crystal; space group; case; theory; C self-force constant along the softest principal axis [eV/Å²]; on-site force constant of C along the intermediate principal axis [eV/Å²]; on-site force constant of C along the stiffest direction [eV/Å²]
alpha-Al2O3; R-3c; C_Al, defect charge of -1; hybrid DFT (HSE06); 10.2; 13.1; 52.1